crystal; case; functional; remark; minimum segregation energy over all sites, relative to the most stable bulk Ru site (negative if bound) [eV]
W at the Σ7 (21-30)[0001] symmetric tilt grain boundary in hcp Ru; 1.64 solute atoms per nm²; DFT-PBEsol; the same calculation in r2SCAN missed its lab check; -0.36